Calculated properties

Task: estimate the r2SCAN+rVV10 result for Cs2KSn2Br7 (I4/mmm).
Answer: formation energy from the elements -1.41 eV/atom

Task: estimate the DFT (r2SCAN) result for CaPd7Au4 (P-1).
Answer: formation energy from the elements -0.26 eV/atom